Calculated properties

Within HSE06, the (100) face of GaPd2Ba (Pmmn) (8.7 Å film) is found to have a N(E) within ~0.2 eV of EF of 0.317 states/eV per atom.
The (11-20) face of GaAu2Sr (P6_3/mmc) (11.3 Å film) was studied in r2SCAN+SOC (remark: doubtful), where its N(E) within ~0.2 eV of EF equals 0.544 states/eV per atom.
Within r2SCAN, the (100) face of AlZn2Ti5 (I4/mmm) (9.9 Å film) is found to have a N(E) within ~0.2 eV of EF of 1.112 states/eV per atom.
The (110) surface of TiWMoAl (F-43m) (6.6 Å film) was studied in r2SCAN, where its N(E) within ~0.2 eV of EF equals 0.749 states/eV per atom.
Within r2SCAN, the (100) face of SnGa2AuSr (Imm2) (6.5 Å film) (remark: doubtful) is found to have a N(E) within ~0.2 eV of EF of 0.560 states/eV per atom.
Within PBEsol, the (10-10) face of La3Sb2S (P-3m1) (3.8 Å film) is found to have a N(E) within ~0.2 eV of EF of 0.566 states/eV per atom.
Within LDA, the (010) surface of Au3Sb2 (Ibam) (22.7 Å film) is found to have a N(E) within ~0.2 eV of EF of 0.441 states/eV per atom.
Cr2GaC (R3m) was studied in r2SCAN, where its N(E) within ~0.2 eV of EF equals 0.618 states/eV per atom and its Fermi velocity averaged over the Fermi surface equals 3.088 10⁵ m/s.
Within HSE06, PdGaAl (I4mm) is found to have a N(E) within ~0.2 eV of EF of 0.191 states/eV per atom and a Fermi velocity averaged over the Fermi surface of 12.55 10⁵ m/s.
The (100) face of Zn2Pd8Pt (C2/m) (20.1 Å film) was studied in LDA, where its N(E) within ~0.2 eV of EF equals 1.177 states/eV per atom.
AgIr2Mg3 (P4/mmm) was studied in MS-PBEl, where its N(E) within ~0.2 eV of EF equals 0.330 states/eV per atom.
In2AuBaGe (I4mm) was studied in LDA, where its N(E) within ~0.2 eV of EF equals 0.328 states/eV per atom, its Voigt–Reuss–Hill shear modulus equals 27.47 GPa, its Young's modulus (Voigt–Reuss–Hill average) equals 72.25 GPa, its c11 equals 85.17 GPa, its c12 equals 49.67 GPa and its c13 equals 54.50 GPa.